Q: What does PBEsol give for IrCo3 (R-3m)?
A: The average band velocity magnitude at E_F is 2.839 10⁵ m/s, the spin polarisation near the Fermi level is -27.96 %, the maximum local spin moment is 1.709 Bohr magnetons, the unscreened plasma energy averaged over polarisation directions is 6.472 eV, the unscreened plasma energy in the basal plane is 6.704 eV and the bare c-axis plasma frequency ω_p,c is 5.982 eV.

Q: What does AM05 give for CoAl3 (Pm-3m) (remark: doubtful)?
A: The average band velocity magnitude at E_F is 5.474 10⁵ m/s.

Q: What does r2SCAN+D3(BJ) give for AuCdLiSn (F-43m, #216) (on the lattice of LiInAuSn) (remark: doubtful)?
A: The average band velocity magnitude at E_F is 10.53 10⁵ m/s.

Q: What does PBE give for AgMo (Pm-3m, #221) (remark: doubtful)?
A: The average band velocity magnitude at E_F is 4.106 10⁵ m/s.